DFT results

compound & system & method & remark & cation layer 7–8 spacing (numbering from the +P face) [Å] \\
\hline
a free-standing (111) film of 8 cation layers cut from rhombohedral (R3) HfO2 & indexed on a 5.1 × 5.1 × 5.1 Å cell, bare, faces named by its polarization as cut & r²SCAN+rVV10 & not checked against measurements; the film left that phase as it relaxed, and what it became depends on the search & 2.974 \\